As2In4NP (space group R3m), (11-20) surface plane, 6.1 Å slab | GGA-PBEsol | avg. NN distance rNN: 2.411 Å | slab thickness between the outermost nuclei: 4.934 Å | shortest interatomic distance d_min: 2.079 Å
HgIn2 (space group I4/mmm), (100) surface, 8.6 Å film | GGA-PBEsol | avg. NN distance rNN: 3.136 Å | slab thickness between the outermost nuclei: 6.898 Å | shortest interatomic distance d_min: 3.099 Å
lanthanum yttrium oxide (space group P3m1), (11-20) surface plane, 7.6 Å slab | GGA-PBEsol | avg. NN distance rNN: 2.208 Å | slab thickness between the outermost nuclei: 5.930 Å | shortest interatomic distance d_min: 2.134 Å
tetrapalladium sulfide (space group P-42_1c), (100) surface plane, 5.1 Å slab | r²SCAN | avg. NN distance rNN: 2.280 Å | slab thickness between the outermost nuclei: 4.214 Å | shortest interatomic distance d_min: 2.265 Å
GST124 (space group R3m), two-dimensional structure, 2L | r2SCAN+rVV10 | avg. NN distance rNN: 2.966 Å | height difference Δz between the highest and lowest atoms: 25.20 Å | mean interlayer distance: 14.15 Å
NbTa3 (space group Cmmm), (010) surface plane, 9.4 Å slab | GGA-PBE | avg. NN distance rNN: 2.779 Å | slab thickness between the outermost nuclei: 6.837 Å | shortest interatomic distance d_min: 2.764 Å
monoclinic titanium monoxide, (010) surface plane, 8.2 Å slab | LDA | avg. NN distance rNN: 1.984 Å | slab thickness between the outermost nuclei: 6.593 Å | shortest interatomic distance d_min: 1.945 Å
BaHfLa2O6 (space group P2_1/c), (001) surface plane, 17.4 Å slab | GGA-PBEsol | avg. NN distance rNN: 2.183 Å | slab thickness between the outermost nuclei: 16.93 Å | shortest interatomic distance d_min: 2.009 Å
tin triphosphide (space group R-3m), (10-11) surface plane, 5.4 Å slab | GGA-PBEsol | avg. NN distance rNN: 2.305 Å | slab thickness between the outermost nuclei: 2.738 Å | shortest interatomic distance d_min: 2.188 Å
indium monosulfide (space group R3m), two-dimensional structure, 2L | PBE+D3(BJ) | avg. NN distance rNN: 2.536 Å | height difference Δz between the highest and lowest atoms: 13.23 Å | mean interlayer distance: 8.052 Å
LaLuN2 (space group P4/mmm), (110) surface, 7.5 Å film | LDA | avg. NN distance rNN: 2.348 Å | slab thickness between the outermost nuclei: 5.248 Å | shortest interatomic distance d_min: 2.232 Å
MoPt2-type Ni2V, (010) surface plane, 3.5 Å slab | GGA-PBEsol | avg. NN distance rNN: 2.382 Å | slab thickness between the outermost nuclei: 1.726 Å | shortest interatomic distance d_min: 2.382 Å
CdSe3Zn2 (space group P3m1), (11-20) surface plane, 8.3 Å slab | GGA-PBE | avg. NN distance rNN: 2.471 Å | slab thickness between the outermost nuclei: 7.057 Å | shortest interatomic distance d_min: 2.417 Å
Ba2LaNbO6 (space group C2/m), (010) surface, 9.1 Å film | GGA-PBEsol | avg. NN distance rNN: 2.148 Å | slab thickness between the outermost nuclei: 8.522 Å | shortest interatomic distance d_min: 1.839 Å
aragonite-type lead carbonate, (001) surface plane, 4.3 Å slab | GGA-PBE | avg. NN distance rNN: 1.526 Å | slab thickness between the outermost nuclei: 3.685 Å | shortest interatomic distance d_min: 1.278 Å
Co2FeNi2 (space group C2/m), (100) surface plane, 7.1 Å slab | GGA-PBEsol | avg. NN distance rNN: 2.383 Å | slab thickness between the outermost nuclei: 6.153 Å | shortest interatomic distance d_min: 2.362 Å
GeN4Si2 (space group P2_1/m), (010) surface plane, 4.4 Å slab | GGA-PBEsol | avg. NN distance rNN: 1.700 Å | slab thickness between the outermost nuclei: 3.671 Å | shortest interatomic distance d_min: 1.616 Å
B1 zirconium nitride, (110) surface plane, 9.6 Å slab | LDA | avg. NN distance rNN: 2.190 Å | slab thickness between the outermost nuclei: 7.842 Å | shortest interatomic distance d_min: 2.148 Å
Ga2AlAsSb2 (space group P3m1), (11-20) surface, 4.3 Å film | GGA-PBE | avg. NN distance rNN: 2.544 Å | slab thickness between the outermost nuclei: 2.898 Å | shortest interatomic distance d_min: 2.446 Å
MoN2W (space group P3m1), (11-20) surface plane, 7.3 Å slab | GGA-PBEsol | avg. NN distance rNN: 1.977 Å | slab thickness between the outermost nuclei: 6.170 Å | shortest interatomic distance d_min: 1.926 Å
As6GaIn5 (space group Cm), (010) surface plane, 6.5 Å slab | GGA-PBE | avg. NN distance rNN: 2.609 Å | slab thickness between the outermost nuclei: 4.924 Å | shortest interatomic distance d_min: 2.532 Å
Pb5S2Se3 (space group I4/mmm), (100) surface, 8.5 Å film | GGA-PBEsol | avg. NN distance rNN: 2.802 Å | slab thickness between the outermost nuclei: 6.838 Å | shortest interatomic distance d_min: 2.737 Å
ZrWGe2Si2 (space group Amm2), (010) surface, 7.1 Å film | GGA-PBE | avg. NN distance rNN: 2.609 Å | slab thickness between the outermost nuclei: 5.453 Å | shortest interatomic distance d_min: 2.518 Å
L12 Fe3Pt (space group Pm-3m), (111) surface, 8.5 Å film | GGA-PBEsol | avg. NN distance rNN: 2.566 Å | slab thickness between the outermost nuclei: 6.367 Å | shortest interatomic distance d_min: 2.540 Å
MoTe4W (space group C2/m), two-dimensional structure, thickness 1 layer | rVV10 | avg. NN distance rNN: 2.764 Å | height difference Δz between the highest and lowest atoms: 3.658 Å | a-axis lattice constant: 3.592 Å | cell length b: 6.224 Å
β-silicon nitride (space group P6_3/m), (0001) surface plane, 4.4 Å slab | GGA-PBEsol | avg. NN distance rNN: 1.671 Å | slab thickness between the outermost nuclei: 3.617 Å | shortest interatomic distance d_min: 1.614 Å
AsIn6P3Sb2 (space group Cm), (010) surface plane, 6.5 Å slab | GGA-PBEsol | avg. NN distance rNN: 2.593 Å | slab thickness between the outermost nuclei: 5.186 Å | shortest interatomic distance d_min: 2.516 Å
S4SnTi (space group P2/m), two-dimensional structure, 2L | PBE+D3(BJ) | avg. NN distance rNN: 2.464 Å | height difference Δz between the highest and lowest atoms: 8.593 Å | mean interlayer distance: 5.667 Å
HZO (space group P2_1), (001) surface plane, 15.6 Å slab | GGA-PBEsol | avg. NN distance rNN: 2.047 Å | slab thickness between the outermost nuclei: 14.88 Å | shortest interatomic distance d_min: 1.918 Å
AlGaN2 (space group P3m1), (11-20) surface plane, 7.9 Å slab | GGA-PBEsol | avg. NN distance rNN: 1.862 Å | slab thickness between the outermost nuclei: 6.407 Å | shortest interatomic distance d_min: 1.797 Å
NiPtSi2 (space group Pmn2_1), (100) surface plane, 7.0 Å slab | GGA-PBE | avg. NN distance rNN: 2.321 Å | slab thickness between the outermost nuclei: 5.238 Å | shortest interatomic distance d_min: 2.245 Å
Bi2GaIn (space group P-4m2), (001) surface plane, 19.0 Å slab | LDA | avg. NN distance rNN: 2.954 Å | slab thickness between the outermost nuclei: 18.09 Å | shortest interatomic distance d_min: 2.910 Å